When TlCuF$_3$ (space group I4/mcm) is calculated with HSE06 hybrid DFT, the calculated bandgap is 3.7 eV.
We ran r²SCAN+rVV10 on C$_6$H$_{12}$CaO$_{12}$S$_2$ (space group P-1) and found that its calculated bandgap is 4.2 eV.
When CoFeCl$_4$ (space group P-42c) is calculated with HSE06 hybrid DFT, the calculated bandgap is 3.4 eV.
We ran HSE06 hybrid DFT on C$_3$H$_{20}$Cl$_2$N$_2$O$_5$Pt (space group P-1) and found that its calculated bandgap is 3.8 eV.
When TiNb2Rh3 (space group Cmmm) is calculated with r2SCAN meta-GGA, the calculated bandgap is 0.0 eV.
We ran HSE06 hybrid DFT on Rb2Mo(O2)4 (space group P21/c) and found that its calculated bandgap is 3.3 eV.
We ran HSE06 hybrid DFT on KBa$_2$WO$_6$ (space group P2$_1$/c) and found that its calculated bandgap is 0.7 eV.
When Ag$_3$TeSe (space group R32) is calculated with r2SCAN meta-GGA, the calculated bandgap is 0.0 eV.
When K2Cu3As4O12 (space group C2/m) is calculated with HSE06 hybrid DFT, the calculated bandgap is 3.6 eV.
We ran r2SCAN meta-GGA on LaPdZn$_6$ (space group P4/mmm) and found that its calculated bandgap is 0.0 eV.
We ran HSE06 hybrid DFT on C10H12O14Y2 (space group P-1) and found that its calculated bandgap is 5.5 eV.
We ran HSE06 hybrid DFT on K2In2RuO6 (space group C2/m) and found that its calculated bandgap is 1.9 eV.